formula, space group, functional, average volume per atom [Å³ per atom]
ScPtNiCu, "Pmmm, no. 47", DFT (LDA), 13.2